First-principles data

monoclinic LiCa2Ga3 (Cm) by r²SCAN => spectral bandwidth of optical hyperbolicity 0.00 eV, chroma √(a*² + b*²) 1, lightness in CIE L*a*b* colour space 79, a* (redness/greenness) 1, color coordinate b* -1, smallest principal plasma frequency ħω_p 2.60 eV
rhombohedral BaCN2 by r²SCAN => volume per atom 20.1 Å3/atom
orthorhombic NaCu5O2(SeO3)2Cl3 (Pnma) by Meep, on r2SCAN+U with the gap of HSE06 => wire-grid polarizer extinction ratio at 193 nm 8.2 dB, 193 nm transmittance as a wire-grid polarizer 60 %
tetragonal ordered Cd0.8Zn0.2Te (I-4) by HSE06 => calculated minimum vertical gap between the valence and conduction bands 1.61 eV, calculated band gap including spin-orbit coupling 1.30 eV, ρ_calc 5.64 g/cc, E_compound − E_competing phases 4 meV/atom [observed: Cd0.8Zn0.2Te (alloy, F-43m): optical gap 1.57 eV (300 K, transmission cut-on energy, optical transmission)]
BeAl2SiN4 (I-42m) by HSE06 => calculated minimum vertical gap between the valence and conduction bands 4.69 eV
tetragonal Ca2Cu6P5 (I4/mmm) by r²SCAN => heat of formation -0.55 eV per atom
hexagonal TaFe2 (P6_3/mmc) by r²SCAN => maximum on-site magnetic moment 2.54 Bohr magnetons, μ_0M_s 1.24 T, modulus of the electron spin polarization P(EF) 35 %, energy gain of the FM state over the most stable alternative spin configuration 43 meV per magnetic atom
orthorhombic PrMg4Ga2 (Cmmm) by r2SCAN, with independent particles => 365 nm k value of the film 3.28, Re(ñ) of the film at 365 nm 1.34
tetragonal CaNiBN (P4/nmm) by linear response in r2SCAN => electron-phonon mass enhancement parameter λ at the r2SCAN level 0.37
orthorhombic Hf2PtN (Cmcm) by r²SCAN => magnetic moment per atom 0.00 μ_B/atom
NaBa2O (Cmme) by r2SCAN+rVV10 => shear modulus of elasticity 5 GPa, Young modulus 14 GPa
tetragonal Mn4Fe2Ga3(107) surface (I4/mmm) by r²SCAN => WF 4.37 eV
orthorhombic CuGaSnS4 (Imma), temperature: 300, mass of: Ga, mass: 192.2 by Boltzmann equation in r2SCAN+rVV10, with Ga's mass set to 192.2 => four-phonon scattering fraction for heat-carrying modes at 300 K from the Boltzmann transport equation with r2SCAN and an altered atomic mass for one element 8.4 %, mean free path above which phonons carry half of the heat at 300 K (Boltzmann transport equation, r²SCAN, altered mass for one element) 108.2 nm, r2SCAN phonon thermal conductivity in the a direction at 300 K from Boltzmann transport theory with one element's mass artificially altered 4.01 W m⁻¹ K⁻¹, b-direction κph at 300 K from the Peierls–Boltzmann equation at the r²SCAN level, with one element assigned a different atomic mass 3.89 W m⁻¹ K⁻¹, lattice thermal conductivity along the c axis at 300 K (BTE, r2SCAN, one element's mass modified) 4.06 W m⁻¹ K⁻¹
tetragonal Ag2CdO4 (I4_1/amd) by r²SCAN => heat of formation -0.35 eV per atom
orthorhombic LaIrCu (Imma) by r²SCAN => compression modulus 130 GPa
monoclinic NaAsS2 (P2_1/c) by r2SCAN+rVV10 => ρ_calc 2.98 g/cc, E_compound − E_competing phases -44 meV/atom, E_coh per atom 3.30 eV per atom [observed: density 2.86 g/cm³ (monoclinic, directly measured density)]